Simulation summary

Calculations on Ca4PSbBr2 (P2/m) with DFT-r2SCAN (remark: doubtful) yield a static k value of 16. With DFT-r2SCAN, we obtain for AgRbF6 (R-3m) (at 1.5 GPa) a static k value of 4. Calculations on AgLaO3 (Ama2) with DFT-r2SCAN yield a static k value of 14. With r2SCAN+D3(BJ), we obtain for KAuSe2 (P4/mbm) (remark: doubtful) a static k value of 10. With DFT-r2SCAN, we obtain for Ta2InLuO8 (Cm) a static k value of 16. With DFT-r2SCAN, we obtain for ilmenite magnesium titanate a static k value of 18. In experiments on it, the static permittivity is 16 (microwave circulator material). Calculations on PtPdRb4Se4 (C2/m) with DFT-r2SCAN yield a static k value of 9. Calculations on RhNaS2 (P-3m1) with DFT-PBEsol (remark: doubtful) yield a static k value of 14. Calculations on PbSb2O6 (C2/m) with DFT-PBEsol yield a static k value of 19. With DFT-r2SCAN, we obtain for TlLuSSe (P-6m2) a static k value of 23. Calculations on CaMg2S3 (P-3m1) with DFT-PBEsol yield a static k value of 14. With DFT-PBEsol, we obtain for Mg3ZnSe3Te (Pm) a static k value of 8. With DFT-PBEsol, we obtain for Cs2RbScF6 (Fm-3m) a static k value of 17. Calculations on tetragonal YLiO2 (I41/amd) with r2SCAN+D3(BJ)-ATM yield a static k value of 35. Calculations on NaMgZnBO3Br2 (R3) with DFT-PBEsol yield a static k value of 6. With DFT-PBEsol, we obtain for silver aluminum selenide (P3m1) (on the lattice of AgAlS2) a static k value of 14. With DFT-PBEsol, we obtain for Cd2Si2P3As (C2) (remark: doubtful) a static k value of 14. Calculations on BiLaO2Se (I4mm) with DFT-PBEsol yield a static k value of 42. Calculations on gamma-silicon nitride (+1.8% shear strain between [001] and [110]) with DFT-PBEsol yield a static k value of 13. When unstrained Si3N4 (amorphous) is measured, the static permittivity is 7.5 (298 K). With DFT-PBEsol, we obtain for CuLi4KO2Se (P4/mmm) a static k value of 14. Calculations on RbK4AgO2Te (P4/mmm) with DFT-r2SCAN yield a static k value of 7. Calculations on Bi2LaO4Br (P4/mmm) with DFT-PBEsol yield a static k value of 31. With r2SCAN+D4, we obtain for AgK3Rb2O2Te (Pmm2) a static k value of 7. With DFT-PBEsol, we obtain for wurtzite boron phosphide (remark: doubtful) a static k value of 9. As measured, BP (phase not stated) has a static permittivity of 11 (zero frequency). With DFT-PBEsol, we obtain for K3CsH4 (I4/mmm) (+2.4% biaxial strain in the (001) plane) a static k value of 16. Calculations on LiCaBr3 (R3c) with DFT-r2SCAN yield a static k value of 9. With DFT-r2SCAN, we obtain for MgAsPN4 (Cc) a static k value of 9. Calculations on Al2ScN3 (I-4m2) with DFT-PBEsol yield a static k value of 10. With DFT-r2SCAN, we obtain for InAlB2N4 (I-42m) a static k value of 15. Calculations on BiAgLi2Br6 (R3) (+1% biaxial strain in the (0001) plane) with DFT-PBEsol yield a static k value of 14. With DFT-r2SCAN, we obtain for ZnPb3SeTe3 (Cm) (remark: doubtful) a static k value of 33. Calculations on boron nitride (R3m) with DFT-PBEsol yield a static k value of 7. In the lab, BN (phase not stated) shows a static permittivity of 4.2 (ceramic, 298 K, at 1 MHz).